1. bare W(110), reaction SiH2I2 → SiH2I* + I* at a full inhibitor layer of butanethiol (bound by BuSH → C4H9S* + ½ H2; 6.1 per nm²), less one molecule per cell,, 1.48 nm² cell: rev-vdW-DF2//r²SCAN+rVV10 (remark: not checked against measurements; the inhibitors move aside, over an unknown barrier; the reference layer relaxed to a lower form; the top may be a constrained point on the way into the layer) E$_{TS}$ − E(separated reactants) -0.06 eV
2. AlN(0001), with NH2 on three in four of the top Al atoms and NH3 on the rest, carrying the product of N-H* + Ru(EtCp)(NC4H4) → N-Ru(EtCp)* + pyrrole, reaction Ru(EtCp)* + H2 → RuH(EtCp)* + H* (with that H on an atom that held the fragment), 1.00 nm² cell: HSE06-D3(BJ)//r²SCAN+rVV10 (remark: not checked against measurements; the polar slab has an unscreened field; the precursor's own reaction is doubtful) barrier height measured from the adsorbed state 0.91 eV, E$_{TS}$ − E(separated reactants) 0.81 eV, energy change of reaction from isolated reactants to adsorbed products -0.26 eV
3. methylated amorphous SiO2 (a model of SiOCH), with 2.8 Si-CH3 and 1.4 OH per nm², reaction O-[C3H9Si]* + TiI4 → O-TiI3* + [C3H9Si]I at a full inhibitor layer of (dimethylamino)trimethylsilane (bound by SiMe3(NMe2) + H* → SiC3H9* + C2H7N; 0.7 per nm²), 1.45 nm² cell, gas at 10 Pa: transition-state theory on optB88-vdW//r²SCAN+rVV10 (remark: not checked against measurements; one patch of a glass that a learned potential made; the slab may have a lower form; with estimated vibrations) base-10 logarithm of the per-site net rate in s⁻¹ at 250 °C, assuming no competing reactions -14.1, base-10 logarithm of the per-site net rate in s⁻¹ at 400 °C, assuming no competing reactions -11.1, base-10 logarithm of the per-site net rate in s⁻¹ at 550 °C, assuming no competing reactions -9.1
4. amorphous HfO2 with 6.7 OH per nm², reaction O-H* + ZrCl4 → O-ZrCl3* + HCl at a full inhibitor layer of aniline (bound by aniline + OH* → C6H6N* + H2O; 4.2 per nm²), 1.19 nm² cell: r²SCAN+rVV10 (remark: one patch of a glass that a learned potential made) partial charge of the reacting H atom at the transition state from Bader analysis 0.47 e, partial charge of the reacting Zr atom at the transition state from Bader analysis 2.49 e, partial charge of the reacting Cl atom at the transition state from Bader analysis -0.56 e
5. TiN (100), bare, reaction [C4H9S]* + Y(MeCp)3 → MeCp* + [C4H9S]Y(MeCp)2 (Y(MeCp)3 = tris(methylcyclopentadienyl)yttrium) at a full inhibitor layer of butanethiol (bound by BuSH → C4H9S* + ½ H2; 5.6 per nm²), less one molecule per cell,, surface cell area 1.78 nm², p = 10 Pa: transition-state theory on optB88-vdW//r²SCAN+rVV10 (remark: not checked against measurements; from a constrained structure, not a true saddle; its electronic state is in doubt; the reference layer relaxed to a lower form; with estimated vibrations) activation energy of the reaction from the adsorbed state, from the local Arrhenius slope at 250 °C 4.44 eV, log10 of the rate constant from the adsorbed state in s⁻¹ at 250 °C -30.8
6. amorphous Al$_2$O$_3$ film surface with an areal OH density of 7.2/nm², reaction C8H11O3Si* + H2 → C8H12O3Si + H* at a full inhibitor layer of trimethoxy(phenyl)silane (bound by SiPh(OMe)3 + H* → SiC8H11O2* + CH4O; 1.8 per nm²), surface cell area 1.11 nm², p = 10 Pa: transition-state theory on rev-vdW-DF2//r²SCAN+rVV10 (remark: r2SCAN+rVV10 missed its lab check on layers' densities and losses; crowded by its periodic images; one patch of a glass that a learned potential made; other bonds change too; the slab has a lower form; with estimated vibrations) log10 of the backward rate constant (s⁻¹) at 250 °C 10.2
7. pristine cubic TaN(100), distorted, reaction HfCl4 → HfCl3* + Cl* at a full inhibitor layer of aniline (bound by aniline → C6H6N* + ½ H2; 3.9 per nm²), less one molecule per cell,, surface cell area 1.54 nm²: optB88-vdW//r²SCAN+rVV10 (remark: not checked against measurements; its electronic state is in doubt; the ideal slab's distortion is peculiar to this cell) E$_{TS}$ − E(separated reactants) -1.83 eV, barrier height measured from the adsorbed state 0.84 eV, energy change of reaction from isolated reactants to adsorbed products -2.65 eV
8. Si(100)-(2×1), with one H on each dimer atom, carrying the product of Ru(PhEt)(Et-chd) → Ru(PhEt)* + Et-chd, H2 adsorbed, surface cell area 1.18 nm², p = 10 Pa: transition-state theory on HSE06-D3(BJ)//r²SCAN+rVV10 (remark: not checked against measurements; the precursor's own reaction is doubtful) log10(θ) at adsorption-desorption equilibrium for the intact molecule, 250 °C, reactions ignored -7.0
9. clean Ru(0001) surface, reaction HfCp2Me2 → C12H15Hf* + H* (by C-H scission; HfCp2Me2 = bis(cyclopentadienyl)dimethylhafnium) at a full inhibitor layer of (dimethylamino)trimethylsilane (bound by SiMe3(NMe2) → SiC5H14N* + ½ H2; 1.9 per nm²), less one molecule per cell,, surface cell area 1.57 nm²: optB88-vdW//r²SCAN+rVV10 (remark: not checked against measurements; an unconfirmed saddle; the inhibitors move aside, over an unknown barrier) E$_{TS}$ − E(separated reactants) -1.07 eV, barrier height measured from the adsorbed state -0.05 eV, E$_{TS}$(inhibited) − E$_{TS}$(uninhibited), each at its best site -0.11 eV
10. hydroxylated wurtzite ZnO(0001), with 5.6 bridging OH per nm², reaction [C4H9S]* + Hf(NMe2)4 → NMe2* + [C4H9S]Hf(NMe2)3 (Hf(NMe2)4 = tetrakis(dimethylamido)hafnium) at a full inhibitor layer of butanethiol (bound by BuSH + OH* → C4H9S* + H2O; 5.5 per nm²), 1.44 nm² cell: r²SCAN+rVV10 (remark: not checked against measurements; from a constrained structure, not a true saddle; the polar slab has an unscreened field) E$_{TS}$ − E(separated reactants) 5.99 eV, barrier height measured from the adsorbed state 6.55 eV
11. clean Mo(110) surface, reaction AlCl3 → AlCl* + Cl* + Cl* at a full inhibitor layer of (dimethylamino)trimethylsilane (bound by SiMe3(NMe2) → SiC5H14N* + ½ H2; 2.0 per nm²), surface cell area 1.54 nm²: r²SCAN+rVV10 (remark: not checked against measurements; a higher saddle may lie on the way; the inhibitors move aside, over an unknown barrier) E$_{TS}$ − E(separated reactants) -2.25 eV, barrier height measured from the adsorbed state 0.04 eV
12. clean Cu(110) surface, reaction Hf(NMe2)4 → Hf(NMe2)3* + NMe2* (Hf(NMe2)4 = tetrakis(dimethylamido)hafnium) at a full inhibitor layer of aniline (bound by aniline → C6H6N* + ½ H2; 3.7 per nm²), surface cell area 1.08 nm²: r²SCAN+rVV10 (remark: not checked against measurements) energy change of reaction from isolated reactants to adsorbed products 0.45 eV